Calculated properties

| Crystal | Case | Theory | Remark | Hf-177 isotropic HFCC [MHz] | Dipolar ¹⁷⁷Hf hyperfine coupling constant T (A∥ = a_iso + 2T) [MHz] |
|---|---|---|---|---|---|
| monoclinic HfO2 | nitrogen–tin complex (N_{O}–Sn_{Hf}), charge +2, spin 1/2, on the O site with 3 Hf at a mean 2.08 Å, about C1 symmetry, nucleus: Hf with 7 O at 2.03 to 2.25 Å, 3.08 Å from the atom with the most spin | PBEsol on HSE06 geometries | the isotropic part lacks core polarization | 28.2 | 3.16 |